Calculated properties

The (100) surface of MgSO4 (I-4) (13.1 Å film) was studied in HSE06, where its calculated minimum direct band gap equals 6.643 eV.

Within LAK, the Pb2CdS3 (001) surface (Immm, orthorhombic) (18.2-Å-thick slab) is found to have a calculated minimum direct band gap of 1.385 eV.

the Sc3NO3 (010) surface (P21/m, monoclinic) (4.7-Å-thick slab) was studied in PBEsol, where its calculated minimum direct band gap equals 2.127 eV.

Within HISS, the (100) surface of YCuOSe (P4/nmm) (5.8 Å film) is found to have a calculated minimum direct band gap of 1.471 eV. In the lab, bulk YCuOSe (P4/nmm) shows an optical gap of 2.58 eV (polycrystal, bulk sample).

the GaAl4P2As3 (100) surface (I-4m2, tetragonal) (5.9-Å-thick slab) was studied in HISS, where its calculated minimum direct band gap equals 1.352 eV.

A 2D form of Hf3S2Se3Te (Cm, monoclinic) (layer count 2) was studied in HSE06+D3, where its calculated minimum direct band gap equals 0.943 eV.

the CuAlSe2 (101) surface (P42/m, tetragonal) (8.3-Å-thick slab) was studied in GW (G₀W₀@PBEsol), where its calculated minimum direct band gap equals 3.838 eV. In experiments on bulk CuAlSe2 (chalcopyrite, I-42d), the band gap is 2.65 eV (110 K, direct).

MgLa2ZrO6 (P21/c, monoclinic) was studied in PBEsol, where its calculated minimum direct band gap equals 4.235 eV.

Within HISS, a 2D form of Sr2CaI6 (C2/m, monoclinic) (layer count 2) is found to have a calculated minimum direct band gap of 5.434 eV.

the CsSnS3 (110) surface (P-1, triclinic) (10.8-Å-thick slab) was studied in HSE06, where its calculated minimum direct band gap equals 3.075 eV. Experiment gives bulk CsSnS3 (triclinic, P-1) a band gap of 2.44 eV.

the TlCdBr3 (010) surface (Pnma, orthorhombic) (6.1-Å-thick slab) was studied in HISS, where its calculated minimum direct band gap equals 4.760 eV.

Within HSE03, the Ba2ThAg2Se5 (100) surface (C2/m, monoclinic) (6.3-Å-thick slab) is found to have a calculated minimum direct band gap of 1.082 eV.

Within HSE06, the Zn2HfO4 (010) surface (Pbam, orthorhombic) (9.6-Å-thick slab) is found to have a calculated minimum direct band gap of 4.521 eV.

Within HISS, K2Li3Br5 (C2/m) is found to have a calculated minimum direct band gap of 6.200 eV.

the Rb2ZnAsH (010) surface (P21/m, monoclinic) (8.4-Å-thick slab) was studied in r2SCAN, where its calculated minimum direct band gap equals 1.382 eV.

Within HSE06, a (110) surface slab of Ga2PAs (thickness ~10 Å, N replacing the outermost As atoms) (remark: doubtful: the cells may differ in a second way, such as a distortion that only some of them made, so their differences needn't come from the stated change) is found to have a calculated minimum direct band gap of 0.847 eV.

the epsilon-In2S3 (10-10) surface (5.7-Å-thick slab) was studied in sX-LDA, where its calculated minimum direct band gap equals 2.519 eV. When bulk In2S3 (β, I41/amd) is measured, the smallest direct gap is 2.03 eV (300 K, optical).

AgZn2AlSe4 (I-42m, tetragonal) was studied in PBEsol+D3(BJ), where its calculated minimum direct band gap equals 0.969 eV.

the LiMgCl2Br (010) surface (P21/m, monoclinic) (11.3-Å-thick slab) was studied in HSE06, where its calculated minimum direct band gap equals 5.944 eV.

Within HSE06, the CsSnSbBr6 (11-20) surface (P312, trigonal) (7.4-Å-thick slab) is found to have a calculated minimum direct band gap of 3.671 eV.

Rb2UO4 (I4/mmm, tetragonal) was studied in HSE06, where its calculated minimum direct band gap equals 4.033 eV.

the Ca2ZrO4 (010) surface (Pbam, orthorhombic) (4.9-Å-thick slab) was studied in HSEsol, where its calculated minimum direct band gap equals 4.760 eV.

Within mBEEF, the CdZn4Se3Te2 (010) surface (Imm2, orthorhombic) (8.4-Å-thick slab) is found to have a calculated minimum direct band gap of 1.647 eV.

CsRbSb2S4 (C2, monoclinic) was studied in HSE06, where its calculated minimum direct band gap equals 2.648 eV.